Calculated properties

binary-encounter-Bethe (BEB) theory on G0W0 levels//ωB97X-D3(BJ) predicts that gaseous InMe2(nBu) (name: butyldimethylindium) (remark: this method missed its lab check) has a peak total electron-impact ionization cross section of 23.5 Å².

binary-encounter-Bethe (BEB) theory on G0W0 levels//ωB97X-D3(BJ) predicts that gaseous Ru(CO)3(PH3) (name: tricarbonyl(phosphine)ruthenium) (remark: not checked against measurements) has a peak total electron-impact ionization cross section of 20.8 Å² and an electron energy at the peak of the ionization cross section of 78 eV.